First-principles data

crystal & system & method & remark & adsorption energy (negative if bound) [eV] \\
\hline
SbH3 adsorbed on α-cristobalite SiO2(101) with 4.9 single silanols per nm² & coverage 0.61 per nm², intact & r²SCAN+rVV10 & this method missed its lab check & -0.26 \\